Calculated properties

Within optB88-vdW//rev-vdW-DF2, WO₂Cl₂_ads + Si(CH₃)₃_ads → WO₂Cl_ads + SiCl(CH₃)₃_ads over W(110) (remark: the same calculation in rev-vdW-DF2 missed its lab check; a pose with a barely broken bond is lower; an earlier saddle may be higher) is found to have an activation energy relative to the separately adsorbed reactants of 1.58 eV.

Within RPBE//rev-vdW-DF2, the reaction Rh(CH2CHCHCH2)(Cp)* → Rh(cyclo[CCHCHCHCH])(CH2CHCHCH2)* + H* on Rh(111) precovered with 5.7 NH per nm² (supercell area of 1.57 nm²) is found to have a transition-state level on the energy profile, with the gas-phase reactant as zero of 2.14 eV and a ΔETS relative to the clean surface (gas-phase reference for both) of 2.02 eV.